We ran r²SCAN on rhombohedral calcium nitride bromide in R3m and found that its calculated minimum direct energy gap is 2.872 eV.
We ran DD-RSH-CAM on monoclinic Ca1 Pb2 Sn1 Te4 in P2/m and found that its calculated minimum direct energy gap is 0.744 eV.